DFT (r2SCAN) run on wurtzite-stannite copper zinc silicon selenide finished: calculated widest gap near the Fermi level = 0.920 eV, calculated gap between filled and empty levels = 0.920 eV [expt.: band gap = 2.2 eV (wurtz-stannite, indirect, E parallel to c, extrapolated to 0 K)]
mTASK run on gallium(II) selenide, two-dimensional (2D) nanosheet finished: calculated widest gap near the Fermi level = 3.197 eV, calculated gap between filled and empty levels = 3.197 eV